Calculated properties

Formula; Theory; Remark; Result
the reaction CH3CH2CH2C* → CH3CH2CHC* + H* on Ru(10-15); optB88-vdW//rev-vdW-DF2; the same calculation in rev-vdW-DF2 missed its lab check; Ea from the adsorbed reactant 0.50 eV
Zn(C2H5)2* → Zn(C2H5)* + C2H5* on Mo(110); RPBE//rev-vdW-DF2; "the saddle has no imaginary mode on a rigid slab; it probably has a faster way to split; the top lies below the separated reactants or products"; "Ea from the adsorbed reactant -0.08 eV; TS energy vs. gas-phase reactant -0.53 eV"